{"formula": "MgAgAs-type ErPdSb", "case": "electron transport", "xc": "hybrid DFT (HSE06)", "highest power factor over relaxation time (300 K) [×10¹⁰ W/(m K² s)]": 23, "highest power factor over relaxation time (600 K) [×10¹⁰ W/(m K² s)]": 54, "highest power factor over relaxation time (900 K) [×10¹⁰ W/(m K² s)]": 90}
{"formula": "Ag3PO4", "sg": "C2/c, #15", "xc": "HSE06 + SOC", "undoped carriers of each sign (900 K) [per cm³]": 2.3e+15}